formula; space group; system; functional; remark; result; experiment
Pb1 S2 Zn1; P3m1, #156; -; PET-MAD-S 1.6 (machine-learned potential); doubtful: the cell is unstable against strain in DFT; "elastic constant C11 73.75 GPa; elastic constant C12 33.13 GPa; elastic constant C13 21.32 GPa; elastic constant C33 53.47 GPa; elastic constant C44 -29.87 GPa"; -
Al1 Au1 Cu1 Ni1; F-43m, #216; -; PET-OMat-S (machine-learned potential); -; "elastic constant C11 137.1 GPa; elastic constant C12 155.6 GPa; elastic constant C44 72.18 GPa"; -
Hg2 I6 Pb1; R3m, #160; -; MACE-MPA-0+D3(BJ) (machine-learned potential); -; "elastic constant C11 17.62 GPa; elastic constant C12 27.89 GPa; elastic constant C13 7.89 GPa; elastic constant C33 20.21 GPa; elastic constant C44 3.51 GPa"; -
Pt; Fm-3m; -; GFN1-xTB (tight binding); -; "elastic constant C11 196.8 GPa; elastic constant C12 189.6 GPa; elastic constant C44 -16.36 GPa"; C11 = 347 GPa (fcc), C12 = 251 GPa (fcc), C44 = 76.5 GPa (fcc)
vacancy-ordered double perovskite rubidium hexaiodopalladate; -; -; WC; doubtful; "elastic constant C11 17.50 GPa; elastic constant C12 18.53 GPa; elastic constant C44 10.07 GPa"; -
O2 Sn1 Sr1; R3m, #160; -; MACE-MPA-0 (machine-learned potential); -; "elastic constant C11 84.48 GPa; elastic constant C12 75.57 GPa; elastic constant C13 37.80 GPa; elastic constant C33 64.93 GPa; elastic constant C44 28.73 GPa"; -
Cu2PbGeSe4; I-4; -; PET-OMat-S (machine-learned potential); -; "elastic constant C11 57.15 GPa; elastic constant C12 41.96 GPa; elastic constant C13 42.72 GPa; elastic constant C33 60.45 GPa; elastic constant C44 -12.35 GPa"; -
face-centered cubic niobium; -; -; DFT-LDA; doubtful: the cell is unstable against strain in DFT; "elastic constant C11 -27.97 GPa; elastic constant C12 288.7 GPa; elastic constant C44 -75.85 GPa"; -
Ni2PdSn; Fm-3m; -; PET-OMat-S (machine-learned potential); -; "elastic constant C11 139.7 GPa; elastic constant C12 160.1 GPa; elastic constant C44 84.37 GPa"; -
PtCu2; Fm-3m; -; EAM (force field); -; "elastic constant C11 123.8 GPa; elastic constant C12 130.1 GPa; elastic constant C44 -24.07 GPa"; -
CaBe2Sb2; P-3m1; -; PET-OMAD-S (machine-learned potential); -; "elastic constant C11 112.9 GPa; elastic constant C12 32.03 GPa; elastic constant C13 34.25 GPa; elastic constant C33 92.49 GPa; elastic constant C44 -37.78 GPa"; -
C2 Si1 W1; P3m1, #156; -; MACE-MPA-0 (machine-learned potential); -; "elastic constant C11 252.2 GPa; elastic constant C12 246.6 GPa; elastic constant C13 134.3 GPa; elastic constant C33 411.8 GPa; elastic constant C44 -1831 GPa"; -
beta-titanium; -; -; DFT (PBE); doubtful: the cell is unstable against strain in DFT; "elastic constant C11 93.33 GPa; elastic constant C12 112.9 GPa; elastic constant C44 40.48 GPa"; -
Ir3 Si1; Pm-3m, #221; using the Ni3Si cell parameters; SevenNet-l3i5 (machine-learned potential); -; "elastic constant C11 -3.37 GPa; elastic constant C12 -4.76 GPa; elastic constant C44 311.2 GPa"; -
Cd1 Sb2 Si1; P4/mmm, #123; -; SevenNet-0 (machine-learned potential); -; "elastic constant C11 44.79 GPa; elastic constant C12 27.51 GPa; elastic constant C13 15.23 GPa; elastic constant C33 24.90 GPa; elastic constant C44 -16.15 GPa"; -
Cu3 Ni2 Rh3; R-3m, #166; -; SevenNet-l3i5 (machine-learned potential); -; "elastic constant C11 277.0 GPa; elastic constant C12 156.7 GPa; elastic constant C13 111.7 GPa; elastic constant C33 296.7 GPa; elastic constant C44 26.87 GPa"; -
CuZrN2; R-3m; -; MACE-MPA-0 (machine-learned potential); -; "elastic constant C11 285.5 GPa; elastic constant C12 198.5 GPa; elastic constant C13 97.35 GPa; elastic constant C33 214.1 GPa; elastic constant C44 -46.75 GPa"; -
GaSbP2; P-4m2; -; DFT (PBE); doubtful: the cell is unstable against strain in DFT; "elastic constant C11 65.68 GPa; elastic constant C12 28.75 GPa; elastic constant C13 46.11 GPa; elastic constant C33 107.0 GPa; elastic constant C44 -64.02 GPa"; -
Al1 B1 In1 N3; P3m1, #156; -; MACE-MPA-0 (machine-learned potential); doubtful: the cell is unstable against strain in DFT; "elastic constant C11 180.2 GPa; elastic constant C12 221.3 GPa; elastic constant C13 82.92 GPa; elastic constant C33 377.0 GPa; elastic constant C44 53.25 GPa"; -
CoGe; Pm-3m; on the lattice of RuGe; PET-OMat-S (machine-learned potential); -; "elastic constant C11 143.4 GPa; elastic constant C12 77.34 GPa; elastic constant C44 -0.66 GPa"; -
zinc-blende lead telluride; -; -; DFT-LDA; doubtful: the cell is unstable against strain in DFT; "elastic constant C11 30.62 GPa; elastic constant C12 29.30 GPa; elastic constant C44 -8.51 GPa"; -
In2O; Pn-3m; -; DFT-LDA; doubtful; "elastic constant C11 82.98 GPa; elastic constant C12 54.92 GPa"; -
C1 Hg3 Sc1; Pm-3m, #221; -; PET-OMat-S (machine-learned potential); -; "elastic constant C11 43.53 GPa; elastic constant C12 65.49 GPa; elastic constant C44 7.66 GPa"; -
ordered Ca0.5Sr0.5O; P4/mmm, #123; -; PET-OMat-S (machine-learned potential); doubtful: the cell is unstable against strain in DFT; "elastic constant C11 224.0 GPa; elastic constant C12 90.48 GPa; elastic constant C13 -24.58 GPa; elastic constant C33 121.4 GPa; elastic constant C44 -26.47 GPa"; -